First-principles data

CSe2 (space group P42/mnm), at 3 GPa, started as P41212 | r2SCAN+D3(BJ) | enthalpy difference with respect to the P42/mnm structure: -0.67 meV per atom